formula & symmetry & system & method & remark & result \\
\hline
gaseous GeHFCl2 & - & name: dichlorofluorogermane & G0W0@ωB97X-D3(BJ)//ωB97X-D3(BJ) & - & binding energy of occupied level 1 counted down from the HOMO, degenerate levels counted once 12.5 eV; binding energy of occupied level 2 counted down from the HOMO, degenerate levels counted once 12.6 eV; binding energy of occupied level 3 counted down from the HOMO, degenerate levels counted once 13.0 eV; binding energy of occupied level 4 counted down from the HOMO, degenerate levels counted once 14.1 eV; binding energy of occupied level 5 counted down from the HOMO, degenerate levels counted once 14.2 eV; binding energy of occupied level 6 counted down from the HOMO, degenerate levels counted once 15.9 eV \\
ferroelectric orthorhombic HfO2 & - & complex formed by an O monovacancy and Zr substituting for Hf, charge +1, spin 1/2, on the O site with 3 Hf at a mean 2.10 Å, about C1 symmetry, nucleus: Hf with 6 O at 2.01 to 2.22 Å, 3.92 Å from the atom with the most spin & hybrid DFT (HSE06) & the electron may be partly the host's own; the isotropic part lacks core polarization & isotropic hyperfine coupling constant of ¹⁷⁷Hf 49.6 MHz; ¹⁷⁷Hf anisotropic hyperfine parameter b (A∥ = a + 2b) 7.10 MHz \\
amorphous InGaZnO4 of low density (4.75 g/cm³) & - & hydroxyl's H at interstitial H (charge +1) & LAK on r2SCAN geometries & such values missed their lab check, which had only other elements; a learned potential made the glass; some sites aren't minima in HSE06; some sites include a lasting rearrangement of the glass & size of the quadrupole coupling C_Q of ²H (mean over the 4 sites where its O is bonded to 1 In, 1 Ga and 1 Zn) 0.263 MHz \\
GaAs (F-43m) with Mn on 3.12% of the Ga sites (6.9×10²⁰ cm⁻³) & - & periodic array of neutral dopants, at the undoped r2SCAN lattice, site symmetry -43m, no spin-orbit coupling & LAK on r2SCAN geometries & not checked against measurements; the Fermi level is uncertain & E_VBM − EF 0.113 eV; distance of the Fermi level below the bottom of the conduction band 1.487 eV \\
beta-Ga2O3 (010) (clean surface) & - & N atom (in C4H12N2Si; bonded to 2 C and Si) of reacted SiH(NMe2)3 (split into C4H12N2Si (on Ga and O), H (on Ga) and C2H6N (on Ga)), θ = 0.73 nm⁻² & r2SCAN ΔSCF on r2SCAN+rVV10 geometries & not checked against measurements; the surface is metastable, as it has a lower form; other products may be lower & N 1s core-level shift relative to N bonded to 2 C and Si in gas-phase SiH(NMe2)3 0.83 eV; initial-state N 1s CLS (ref.: N bonded to 2 C and Si in gas-phase TDMAS, SiH(NMe2)3) 1.84 eV; relaxation contribution to the N 1s BE shift relative to N bonded to 2 C and Si in the free SiH(NMe2)3 molecule -1.01 eV \\
H transfer to the surface (Si3H8* → SiH3SiHSiH3* + H*) on the Si-terminated TaSi2(10-12) slab with a preadsorbed Br layer of 7.9 atoms nm⁻² & - & A = 1.53 nm² & rev-vdW-DF2 & this method missed its lab check on clean surfaces' barriers; the layer has a lower arrangement that the search missed; the surface itself rearranges; the layer rearranges into a higher form than its reference, and a lower one may exist; may include a further rebuilding of the surface; only an estimate, as no saddle converged & Ea,app (from the gas-phase reactant) 1.41 eV \\
reaction WOCl4(g) + 2 Zn(C2H5)2(g) → W(s) + 2 ZnCl2(g) + 3/2 C2H4(g) + 2 C2H6(g) + CO(g) + H2(g) & - & - & RPBE//rev-vdW-DF2 & this method missed its lab check, putting depositions too far uphill & reaction energy (electronic) -0.43 eV; Gibbs reaction energy at 200 °C, all gases at 1 bar each -3.51 eV; Gibbs reaction energy at 300 °C, all gases at 1 bar each -4.08 eV; Gibbs reaction energy at 400 °C, all gases at 1 bar each -4.65 eV \\
Ca:Hf0.25Zr0.75O2 in the antipolar Pbca phase, 3.12 cation% Ca, with compensating V_O on 1.56% of O sites & - & 0 GPa, Zr24Hf7CaO63 quasirandom supercell, single configuration & HSE06 on r2SCAN+rVV10 geometries & not checked against measurements & E_HOMO − E_HOMO(polar Pca2_1 phase), anion-aligned -0.11 eV; conduction band minimum relative to that of the polar Pca21 phase (aligned at the anions) 0.08 eV \\
amorphous gallium zinc oxide with an atomic Ga:Zn ratio of 5:1 & - & O atom (bonded to 3 Ga; 2.61 Å from the defect) (the higher in coupling of 2 such) at an O vacancy holding two H (charge +2; as one H on metal and a hydroxyl; the missing O was bonded to 3 Ga; nearest metals Ga at 1.9 Å, Ga at 2.0 Å, Ga at 2.1 Å, Zn at 3.0 Å and Ga at 3.1 Å) & LAK on r2SCAN geometries & such values missed their lab check; a learned potential made the glass & ¹⁷O quadrupole coupling constant (C_Q) 5.64 MHz \\
substitutional P at the S site in a freestanding 2H-MoS2 monolayer under a tensile biaxial strain of 4% & - & - & hybrid DFT (HSE06) & - & most positive stable charge state 0.00 e; minimum stable charge state -1 e \\
3C-SiC & F-43m & Si self-interstitial, spin magnetic moments of 1 and 0 μB in charge states +1 and 0, respectively & HISS & one charge is never the lowest (negative U); such barriers missed their lab check, and real ones can be far lower & classical barrier for electron capture at charge state +1 (configuration-coordinate diagram) 0.28 eV; Marcus activation energy for electron capture by the defect in charge state +1 0.18 eV; Marcus barrier for valence-band hole capture by the 0 charge state 1.73 eV \\
Si(111):H & - & reaction Si3H8(g) + H* → Si2H5* + SiH4(g) (exchange with a surface group; the molecule's Si atom gives one of its own H atoms to the leaving group, and takes the surface's) at a surface Si atom, simulation cell of area 1.15 nm² & transition-state theory on HSE06-D3(BJ)//r2SCAN+rVV10 with a ωB97M-V cluster correction & not checked against measurements & common logarithm of the reaction rate in s⁻¹ per open site under 1 Torr of reactant gas at 400 °C -8.2; common logarithm of the reaction rate in s⁻¹ per open site under 1 Torr of reactant gas at 600 °C -6.0; common logarithm of the reaction rate in s⁻¹ per open site under 1 Torr of reactant gas at 800 °C -4.5; common logarithm of the reaction rate in s⁻¹ per open site under 1 Torr of reactant gas at 1000 °C -3.5; log10 surface reaction rate constant (s⁻¹, from the adsorbed state, 400 °C) -0.2; log10 surface reaction rate constant (s⁻¹, from the adsorbed state, 600 °C) 2.6 \\
h-BN & - & complex formed by Be substituting for B and Be substituting for B, at the measured lattice, charge +1, spin 3/2, about C1 symmetry, nucleus: N with 2 B at 1.46 Å and 1 Be at 1.67 Å, 2.55 Å from the atom with the most spin & DD-PBE0 on HSE06 geometries & - & isotropic ¹⁴N hfcc 9.77 MHz; ¹⁴N dipolar HFCC A_dip (A∥ = A_iso + 2A_dip) 10.5 MHz; CQ(¹⁴N) 4.55 MHz; atomic spin population (Voronoi partitioning) 0.650 electrons \\
hydroxylated monoclinic ZrO2(001) with 7.5 bridging OH/nm² & - & reaction O-Hf(C5H5)(NMe2)2* + H2O → O-Hf(C5H5)(NMe2)(OH)* + HNMe2 (co-reactant's ligand exchange; following O-H* + HfCp(NMe2)3 → O-Hf(C5H5)(NMe2)2* + HNMe2; the grafted Hf is bonded to two O and one OH of the surface), surface supercell of 1.07 nm² & rev-vdW-DF2//r2SCAN+rVV10 & not checked against measurements & binding energy before reaction (negative if bound) -0.82 eV; reaction energy from separated reactants to separated products -0.57 eV; overall reaction energy at the best site found, separated reactants to separated products -1.18 eV; reaction energy to the adsorbed product state, referenced to the separated reactants, before desorption -0.55 eV; ΔE_des of the gaseous product -0.01 eV \\
gas-phase reaction AlMeCl2(py) → AlMeCl2 + pyridine & - & py: pyridine & a collision-limit estimate on PBE0-D3(BJ) & not checked against measurements & maximum possible log10 k∞ at 200 °C, k∞ in s⁻¹ 2.7; maximum possible log10 k∞ at 300 °C, k∞ in s⁻¹ 5.5; maximum possible log10 k∞ at 400 °C, k∞ in s⁻¹ 7.5 \\
Ru & P63/mmc & in shear on (0001) along [2-1-10], other stresses relaxed & DFT (r2SCAN) & not checked against measurements; approximate; only a few wavevectors were tested & ideal strength (true stress, limited by phonon instability) 15.4 GPa; engineering shear strain at which the crystal first becomes unstable 9.0 % \\